{"compound": "near-interface Si dangling bond with two O and one Si back-bonds at SiO₂ on Si(001) (model 2)", "system": "0.9 Å into the amorphous SiO2 from interface 1, total charge 0, reaction: Si-H → H in one of that atom's back bonds", "method": "r²SCAN", "remark": "one path at one site in one model; the bonds that change differ from those named; the same calculation in HSE06 missed its lab check", "forward barrier [eV]": 2.43, "reverse barrier [eV]": 1.14, "reaction energy (final less initial state) [eV]": 1.29}
{"compound": "the gas-phase ion-pair formation e⁻ + CoCl2(NH2) → CoCl(NH2)⁺ + Cl⁻ + e⁻", "method": "ωB97M-V//ωB97X-D3(BJ)", "remark": "not checked against measurements; a ground state's spin is unsure", "thermochemical threshold energy at 0 K [eV]": 7.81}
{"compound": "amorphous Ga2O3", "system": "O atom (bonded to 3 Ga; 3.39 Å from the defect) at an O vacancy holding one H (charge +1; as H on metal; the missing O was bonded to 3 Ga; nearest metals Ga at 1.7 Å, Ga at 1.9 Å, Ga at 2.5 Å, Ga at 3.1 Å and Ga at 3.5 Å)", "method": "HSE06 on r2SCAN geometries", "remark": "such values missed their lab check; a learned potential made the glass", "quadrupole coupling C_Q of ¹⁷O [MHz]": 5.97}
{"compound": "Si2N2O", "space_group": "Cmc21", "system": "vacancy of N, net spin 0 μB at charge +3 and 1 μB at charge +2", "method": "DD-r2SCAN", "remark": "the same atoms are lower as another defect; one charge is never the lowest (negative U); one vibration describes it poorly; such barriers missed their lab check, and real ones can be far lower", "Marcus capture barrier (electron capture at charge +3) [eV]": 1.49, "classical capture barrier from the configuration-coordinate curves (hole capture at charge +2) [eV]": 0.07, "Marcus capture barrier (hole capture at charge +2) [eV]": 0.09}